First-principles data

crystal, case, functional, remark, result
Cl-terminated Si(111) (initially one Cl per surface Si) with 5.2 Cl atoms per nm² replaced by F, "recoil ejection of F from the surface, kick along the outward normal to the F atom, which has 1 F-Si bond to the surface and lies 0.45 Å below the highest atom, 1.15 nm² cell at 0 K", r²SCAN molecular dynamics, this method missed its lab check on differences between elements' cohesive energies, threshold recoil energy 6.64 eV; ratio of the threshold recoil energy to the frozen-atom removal energy 1.16
H2O2(ads) → 2 OH(ads) on Ni(111), -, rev-vdW-DF2, the saddle is mainly another motion than the bond's breaking, O-O distance in the transition state (breaking bond) 1.54 Å; magnitude of the transition state's imaginary frequency (rigid slab) 105 cm-1; net Bader charge on the adsorbate in the transition state -0.06 e; zero-point correction to the forward barrier -0.02 eV
"a-HfO2 surface, no adsorbates", "etch step PF3(g) → F (on 1 Hf) + PF2 (on 1 O) (PF3 breaking its P-F bond), 1.19 nm² cell", transition-state theory on RPBE//r²SCAN+rVV10, not checked against measurements; a lower path may exist; one patch of a glass that a learned potential made, "log10 of the rate of crossing the barrier in s⁻¹ (from the gas at 1 Torr, per free site, 600 °C) -1.0"
short-circuited HfN(111)/Hf0.5Zr0.5O2(001)/HfN(111) capacitor with a polar Pca2_1 film and Hf-terminated electrodes, "8 cation planes thick, ordered alloy, rock-salt HfN strained to fit the film, abrupt single-domain model, polarization counted from cubic fluorite", PBEsol on r²SCAN+rVV10 geometries, the same calculation in r2SCAN+rVV10 missed its lab check; the electrode is strained by up to 5.3%; includes any change in the interface's bonding, change in the electron barrier on polarization switching (pointing away from the electrode minus toward it) 0.29 eV
missing oxygen atom in a low-density amorphous InGaZnO4 network of 5.53 g/cm³, -, HSE06, a learned potential made the glass; not checked against measurements; the RPA puts such levels lower in energy, "standard deviation over samples of the transition level (+2/0, between each charge's most stable site) 0.12 eV"
clean Ru(0001) surface, "tetrakis(dimethylamido)hafnium adsorbed on a full inhibitor layer of C6H6 (bound by C6H6 → C6H6*; 2.5 per nm²), 1.57 nm² cell", rev-vdW-DF2//r²SCAN+rVV10, not checked against measurements, molecular adsorption energy (negative if bound) -0.70 eV
Al(CH3CH(CH2)CH3)Cl/RuAl(100) (Al termination), -, rev-vdW-DF2, -, shortest bond from adsorbate Al to surface Ru 2.42 Å; shortest bond from adsorbate Al to surface Al 2.79 Å; shortest bond from adsorbate Cl to surface Al 2.45 Å; Al-C bond length within the adsorbate 1.98 Å; C-C bond length within the adsorbate 1.53 Å; Al-Cl bond length within the adsorbate 2.32 Å
the aqueous equilibrium [Al(H2O)6]³⁺ + NO2⁻ ⇌ [Al(NO2)(H2O)5]²⁺ + H2O, "ligand, in any protonation state: nitrite", DLPNO-CCSD(T)/CBS//B3LYP-D4 plus ωB97M-V/SMD solvation with no outer waters, the same calculation in ωB97M-V/SMD missed its lab check; the method's mean absolute error on like measurements is 9.5 log units, log10 of the binding constant at 25 °C 7.9